Simulation summary

Within PBE0-D3(BJ)/SMD//B3LYP-D4, Si–H oxidation in Si(SiH$_3$)$_2$(OH)–H (Si model cluster) by ClO⁻(aq) (stepwise oxidation mechanism, 3 additional explicit waters, etchant concentration 1 mol/L) (remark: this method missed its lab check; the change with temperature is unreliable; only the oxidant's O transfer was searched, and its Cl transfer may be much faster) is found to have a log10 of the reaction rate per bond in 1/s from the Eyring equation at 80 °C with 1 M etchant of 3.1. Within ωB97M-V/C-PCM//B3LYP-D4, Si cluster model Si(OH)$_3$-Si(SiH$_3$)$_3$ undergoing Si-Si oxidation by aqueous peroxyacetic acid (stepwise oxidation mechanism, 3 additional explicit waters, etchant concentration 1 mol/L) (remark: this method missed its lab check; the change with temperature is unreliable) is found to have a log10 of the reaction rate per bond in 1/s from the Eyring equation at 80 °C with 1 M etchant of -0.7.